First-principles data

Pd3S3SeTe2 [P3m1] by HSE06+D3(BJ) → calculated band gap 0.00 eV
Lu6N2O3 [C2/m] by r2SCAN+SOC → calculated band gap 0.00 eV
monoclinic benzene (C6H6) [P2_1/c], at 0.5 GPa by HSE06+D3 → calculated band gap 5.29 eV
Po2Rb2Zn [Ibam] by DFT-HSE06 → calculated band gap 1.96 eV
K2Se5 [C2/m] by DFT-PBEsol → calculated band gap 0.46 eV
La2CuO4 [Cmce], +3% biaxial strain in the (001) plane by DFT-r2SCAN → calculated band gap 0.00 eV
Ag2HfS2Se [C2/m] by DFT-PBEsol → calculated band gap 0.92 eV
ordered RhIn0.25Al0.75 [P4/mmm], -3% biaxial strain in the (001) plane by DFT-r2SCAN → calculated band gap 0.00 eV